Within WC, a (110)-oriented tetragonal Ru2GaAl surface in P4/mmm (6.3 Å thin film) is found to have an E_vac − E_F of 4.76 eV. Within LDA, a (10-10) film of MoC (about 10 Å thick, with As for the outermost C) is found to have an E_vac − E_F of 5.20 eV. a (100)-oriented orthorhombic ruthenium diboride surface (5.7 Å thin film) was studied in r2SCAN+rVV10, where its E_vac − E_F equals 5.12 eV. The (001) surface of B20 MnSi in P213 (9.0 Å film) was studied in RPBE, where its E_vac − E_F equals 3.95 eV. Within r2SCAN, a (111) film of Ir2P (about 10 Å thick, with Ni for the outermost Ir) is found to have an E_vac − E_F of 4.43 eV. a (11-20)-oriented trigonal InAuSb2 surface in P3m1 (4.3 Å thin film) was studied in PBEsol, where its E_vac − E_F equals 4.84 eV. Within PBE, the (110) surface of HfZrN2 in P4/mmm (4.6 Å film) is found to have an E_vac − E_F of 2.85 eV. Within PBEsol, the (110) surface of beta-Sn in I41/amd (4.1 Å film) is found to have an E_vac − E_F of 4.45 eV. When Sn (I41/amd) is measured, the work function is 4.39 eV (approximate, photoelectric threshold). Within PBEsol, an atomically thin sheet of monoclinic WMoS2Te2 in Cm (3L) (remark: doubtful) is found to have an E_vac − E_F of 3.27 eV. a (11-20)-oriented hexagonal ZrMoN2 surface in P-6m2 (8.8 Å thin film) was studied in PBEsol, where its E_vac − E_F equals 3.84 eV. Within LDA, a (10-10)-oriented hexagonal Ti2Ga surface in P63/mmc (15.5 Å thin film) is found to have an E_vac − E_F of 3.99 eV. a (10-10)-oriented rhombohedral MgAg surface in R-3m (3.5 Å thin film) was studied in PBE, where its E_vac − E_F equals 3.81 eV. a (010)-oriented orthorhombic NbMo surface in Cmmm (9.1 Å thin film) was studied in r2SCAN, where its E_vac − E_F equals 4.52 eV. Within PBEsol, the (010) surface of orthorhombic PtSi in Pnma (3.6 Å film) is found to have an E_vac − E_F of 5.05 eV. Experimentally, PtSi (Pnma) has a work function of 5.4 eV (approximate mid-value of reported values). a (10-10)-oriented rhombohedral MoIr surface in R-3m (4.7 Å thin film) was studied in PBEsol, where its E_vac − E_F equals 4.89 eV. a (010)-oriented orthorhombic CoNiGeSi surface in Pmc21 (11.8 Å thin film) was studied in r2SCAN, where its E_vac − E_F equals 4.30 eV. Within PBEsol, a (10-10)-oriented rhombohedral HfTiC2 surface in R-3m (4.6 Å thin film) is found to have an E_vac − E_F of 3.94 eV. Within PBE, the (100) surface of SnSiO4 in C2 (5.0 Å film) is found to have an E_vac − E_F of 7.14 eV. Within r2SCAN, a (110)-oriented tetragonal HfPtBi surface in I4mm (12.1 Å thin film) is found to have an E_vac − E_F of 3.95 eV. Within LDA, a (100)-oriented orthorhombic nickel monogermanide surface (5.4 Å thin film) is found to have an E_vac − E_F of 4.46 eV. Within PBEsol, a (11-20)-oriented trigonal TaWMoP3 surface in P3m1 (9.7 Å thin film) is found to have an E_vac − E_F of 4.47 eV. Within PBEsol, a (010)-oriented film of Ag2InSn (ca. 10 Å thick, in the ordered crystal's own setting, outermost In sites occupied by Al) is found to have an E_vac − E_F of 4.36 eV. Within r2SCAN, a (010)-oriented film of PdNiGeSi (ca. 12 Å thick, in the ordered crystal's own setting, outermost Ge sites occupied by V) is found to have an E_vac − E_F of 3.87 eV. The (110) surface of ScAg2Al in Fm-3m (9.2 Å film) was studied in PBEsol, where its E_vac − E_F equals 4.10 eV. a (001)-oriented monoclinic Sn4Ge3 surface in C2/m (18.5 Å thin film) was studied in LDA, where its E_vac − E_F equals 4.41 eV. Within LDA, the (100) surface of ScCo2Si2 in I4/mmm (3.7 Å film) is found to have an E_vac − E_F of 4.67 eV. a (110)-oriented tetragonal RuAl2 surface in I4/mmm (17.8 Å thin film) was studied in LDA, where its E_vac − E_F equals 4.45 eV. The (10-10) surface of CrFe2 in P-3m1 (6.9 Å film) was studied in PBEsol, where its E_vac − E_F equals 4.60 eV. a (001)-oriented FeB-type YNi surface in Pnma (10.8 Å thin film) was studied in PBE, where its E_vac − E_F equals 3.10 eV. Within PBEsol, a (010)-oriented monoclinic Ag2CuSn surface in Pm (20.6 Å thin film) is found to have an E_vac − E_F of 4.56 eV. The (010) surface of TiVSi4 in Amm2 (5.2 Å film) was studied in PBEsol, where its E_vac − E_F equals 4.33 eV. a (001)-oriented cubic palladium surface in Fd-3m (6.6 Å thin film) was studied in PBEsol, where its E_vac − E_F equals 5.02 eV. As measured, Pd (Fm-3m) has a work function of 5 eV (polycrystal, outgassed and annealed at high temperature in high vacuum).